Simulation summary

Compound, Symmetry, Functional, Remark, Result
VMo3Cu4Al4 intermetallic, No. 107, PBEsol, -, density of states within about 0.4 eV of the Fermi level 0.477 states/eV per atom
PtPdAgIn, Cmm2, r²SCAN, -, density of states within about 0.4 eV of the Fermi level 0.287 states/eV per atom; highest zone-centre vibration of the computed cell 186.1 cm⁻¹
Ca2Pt5AuAl4, Cmmm, WC, doubtful, density of states within about 0.4 eV of the Fermi level 0.311 states/eV per atom
Ga3Zn3PdAg2Sr3, No. 8, r²SCAN, -, density of states within about 0.4 eV of the Fermi level 0.430 states/eV per atom; highest zone-centre vibration of the computed cell 201.4 cm⁻¹
Mn3AgAs (manganese silver arsenide), No. 115, LDA, -, density of states within about 0.4 eV of the Fermi level 1.086 states/eV per atom; largest spin moment on one atom 2.982 μB
YNb2Ru3, P4/mmm, r²SCAN+SOC, -, density of states within about 0.4 eV of the Fermi level 0.769 states/eV per atom
BaMgAl2Ga intermetallic, No. 22, optB88-vdW, -, density of states within about 0.4 eV of the Fermi level 0.382 states/eV per atom
Ge3C, P-4m2, GFN1-xTB (tight binding), -, density of states within about 0.4 eV of the Fermi level 0.098 states/eV per atom; energy of mixing from Ge and C in the Fd-3m structure 783.0 meV/atom